barium monoferrite (BaFe2S4): theory against experiment

Lattice constant c
- calculated, r²SCAN: 5.341 Å
- calculated, HSE06: 5.543 Å
- calculated, PBE: 5.214 Å
- expt.: 5.292 Å (β)

Lattice constant a
- calculated, HSE06: 7.809 Å
- calculated, PBE: 7.757 Å
- calculated, r²SCAN: 7.74 Å
- expt.: 7.678 Å (β)